Simulation summary

| Formula | Symmetry | System | Functional | Remark | Defect formation enthalpy ΔHf [eV] |
|---|---|---|---|---|---|
| As1 Ga1 In1 P1 | Pmm2 | neutral gallium vacancy (V_Ga) (site 2 of 3), 24-atom supercell, elemental reference states | DFT (r2SCAN) | - | 4.3 |
| Al1 In1 N3 Sc1 | P3m1 | neutral scandium-on-aluminum antisite defect (Sc_Al), biaxially strained by -1.5% in the (0001) plane, supercell of 24 atoms, pure-element chemical potentials | PET-MAD-S 1.6+D3(BJ) (machine-learned potential) | - | -1.3 |
| ordered Si₂.₅Ge₀.₅N₄ | Pm | neutral native germanium interstitial (Geᵢ), 28-atom supercell, elemental reference states | AM05 | doubtful: it includes the strain energy of another functional's geometry | 5.2 |
| ZrHf3O8 | Pmmm | neutral O vacancy (site 4 of 4), 24-atom cell, from the pure elements | SevenNet-l3i5+D3(BJ) (machine-learned potential) | - | 7.4 |
| C6 Si5 Zr1 | R3 | neutral carbon vacancy (V_C) (site 4 of 4), 24-atom supercell, elemental reference states | revPBE | doubtful: it includes the strain energy of another functional's geometry | 3.8 |
| NaCl-type tin antimonide | - | neutral tin vacancy (V_Sn), supercell of 32 atoms, under antimony-rich conditions | DFT (PBEsol) | - | 1.3 |
| GeSb2Te4 | - | neutral Te vacancy (next to 6 Sb) in a sheet, 28-atom cell, from the pure elements | BLYP | doubtful: it includes the strain energy of another functional's geometry | 0.9 |
| orthorhombic lanthanum scandium oxide | Pnma | neutral scandium vacancy (V_Sc), 40-atom supercell, elemental reference states | SevenNet-0 (machine-learned potential) | - | 12.9 |
| ordered W₀.₅Mo₀.₅Te₂ | P6̄m2 | neutral molybdenum vacancy (V_Mo), 24-atom supercell, elemental reference states | PET-OMAD-S (machine-learned potential) | doubtful: it includes the strain energy of another functional's geometry | 2.7 |
| WZ aluminium arsenide | - | neutral native aluminum interstitial (Alᵢ), supercell of 48 atoms, under arsenic-rich conditions | r2SCAN+D3(BJ) | doubtful: it includes the strain energy of another functional's geometry | 5.0 |
| ferric antimonate | F222 | neutral antimony vacancy (V_Sb), 36-atom supercell, elemental reference states | DFT (r2SCAN) | doubtful | 9.5 |
| Al1 Sn1 Zr6 | Pm3̄ | neutral tin vacancy (V_Sn), 32-atom supercell, elemental reference states | DFT (r2SCAN) | - | 4.2 |